Simulation summary

bulk AlF3 in R-3c, etch reaction AlF3(s) + C2H6(g) → AlF2(C2H5)(g) + HF(g) | rev-vdW-DF2//r²SCAN+rVV10 (remark: only r2SCAN+rVV10 has a lab check's verdict) | overall reaction energy, normalized per atom removed: 4.59 eV
SiH3(NMe2) adsorbed on bare bixbyite In2O3(111), coverage 0.56 per nm², intact | rev-vdW-DF2//r²SCAN+rVV10 (remark: not checked against measurements; partly dissociated, with a bond stretched by over 18%; at best metastable, as a reacted form is lower in r2SCAN+rVV10) | adsorption energy, defined as E(adsorbate/surface) − E(surface) − E(free adsorbate): -1.15 eV
monoclinic HfO2 in P21/c, Ti on Hf's site, charge +1, spin 1/2, about C1 symmetry, nucleus: O with 3 Hf at 2.03 to 2.18 Å, 2.76 Å from the atom with the most spin | DD-PBE0 on HSE06 geometries (remark: the sign means little, as η is near 1) | eQV_zz/h at the ¹⁷O nucleus: -1.29 MHz
isolated system of one neutral nitrogen atom and one neutral vanadium atom, lowest state identified, spin-unrestricted SCF | scalar-relativistic ωB97M-V (remark: unlike r2SCAN's) | number of unpaired electrons (nα − nβ) at r = 0.45 Å: 0.00